Ga₃Ag₂Ba (space group No. 191)
functional: LDA (VWN)
density of states within about 0.4 eV of the Fermi level: 0.380 states/eV per atom

Si₂CGe (space group No. 8), substitutional gallium impurity at the silicon site (site 4 of 6), x_Ga = 5.56%
functional: DFT (LDA)
density of states within about 0.4 eV of the Fermi level: 0.127 states/eV per atom

SnPd₅ (space group No. 155)
functional: rev-vdW-DF2
density of states within about 0.4 eV of the Fermi level: 0.829 states/eV per atom

Nb₃B₂ (space group No. 127), substitutional tin impurity at the niobium site (6-fold site), 1-in-18 replacement
functional: DFT-PBEsol
density of states within about 0.4 eV of the Fermi level: 0.346 states/eV per atom

AlB₂ (aluminum diboride) (space group No. 191), substitutional tin impurity at the aluminum site, 1-in-8 replacement
functional: OFR2
density of states within about 0.4 eV of the Fermi level: 0.149 states/eV per atom

WAs₂ (tungsten diarsenide) (space group No. 12)
functional: DFT-PBEsol
density of states within about 0.4 eV of the Fermi level: 0.399 states/eV per atom

AlAu₆Ag₂ (space group No. 71)
functional: DFT-r2SCAN
density of states within about 0.4 eV of the Fermi level: 0.293 states/eV per atom

Sn₄InAlMn₆Zr (space group No. 187)
functional: DFT-PBEsol
density of states within about 0.4 eV of the Fermi level: 0.747 states/eV per atom
spin polarisation near the Fermi level: 1.62 %
largest spin moment on one atom: 2.258 μB
energy of mixing from ZrMn6AlSn5 and ZrMn6AlIn5 in the P-6m2 structure: -11.78 meV/atom

NbZrCN (space group No. 156)
functional: DFT-PBEsol
density of states within about 0.4 eV of the Fermi level: 0.288 states/eV per atom

Ti₃Ge (space group No. 63)
functional: DFT-PBEsol
density of states within about 0.4 eV of the Fermi level: 1.102 states/eV per atom

Bi₄BaO₆Cl₂ (space group No. 139), neutral oxygen vacancy (next to 4 Bi), 26 atoms per supercell
functional: vdW-DF2
density of states within about 0.4 eV of the Fermi level: 0.206 states/eV per atom

BaSrCaFeO6 (space group F-43m), neutral Ba interstitial, 30-atom cell
functional: DFT-PBEsol
density of states within about 0.4 eV of the Fermi level: 0.320 states/eV per atom
spin polarisation near the Fermi level: -25.92 %
net spin moment of the cell: 10 μB
largest spin moment on one atom: 2.163 μB